Calculated properties

L21 Ni₂TaAl(110) surface / RPBE (remark: on (110), O next to Ta, H to Ni and Ta) / dissociation barrier of adsorbed H₂O (RPBE): 0.38 eV / transition-state energy ETS for dissociative adsorption of H₂O with the RPBE functional: -0.36 eV / RPBE dissociative adsorption energy of H₂O (adjacent fragments): -2.14 eV